We ran DFT-PBEsol on a (001)-oriented TiCoP surface (Pnma) (6.8 Å film) and found that its calculated band gap is 0.00 eV.